Computed values

amorphous indium gallium zinc oxide with an atomic ratio of In:Ga:Zn = 1:4:1, Zn atom (with a share of the trapped electrons; neighbours O at 1.96 and 2.06 Å; H at 2.23 Å; nearest metal Ga at 2.41 Å; 1.56 Å from the defect) at an O vacancy holding one H (charge -1; as H on metal; the missing O was bonded to 2 Ga and 1 Zn; nearest metals Zn at 1.6 Å, Ga at 1.7 Å, Ga at 1.9 Å, Ga at 3.2 Å and Ga at 3.2 Å) / r²SCAN (remark: a learned potential made the glass; metals trap two of the electrons, and in HSE06 such forms are almost never as stable as charge +1) / gain of s electrons in the atom's sphere (relative to the same atom without the defect): 0.12
amorphous indium gallium oxide with an atomic In:Ga ratio of 1:5, Ga atom (with a share of the trapped electrons; neighbours O at 1.92, 1.93, 1.97 and 2.11 Å; nearest metal Ga at 2.50 Å; 1.78 Å from the defect) at an O vacancy holding one H (charge -1; as H on metal; the missing O was bonded to 3 Ga; nearest metals Ga at 1.8 Å, Ga at 1.8 Å, Ga at 2.0 Å, Ga at 3.3 Å and Ga at 3.6 Å) / r²SCAN (remark: a learned potential made the glass; metals trap two of the electrons, and in HSE06 such forms are almost never as stable as charge +1) / gain of s electrons in the atom's sphere (relative to the same atom without the defect): 0.07